Q: What does MACE-MPA-0 (machine-learned potential) give for Sr2PtAu3 [R-3m]?
A: The polycrystalline shear modulus in the Voigt-Reuss-Hill approximation is 20.51 GPa, the Young's modulus E in the Hill approximation is 55.63 GPa, the C11 is 83.42 GPa, the C12 is 49.50 GPa, the C13 is 50.46 GPa and the C33 is 119.5 GPa.